We ran PBE+D4 on a neutral vacant lithium site (Va_Li) (site 3 of 4) in trigonal ordered Na₀.₅Li₀.₅S in P3m1, no. 156 (48-atom cell, chemical potentials of the pure elements) (remark: doubtful: it includes the strain energy of another functional's geometry) and found that its formation energy is 2.46 eV.